Compound & Method & Remark & Reaction energy with each species adsorbed separately [eV] \\
\hline
surface reaction CH3N(CH)CH3_ads → CH3N(C)CH3_ads + H_ads on single-crystal Ru(0001) & rev-vdW-DF2 & not checked against measurements & -0.66 \\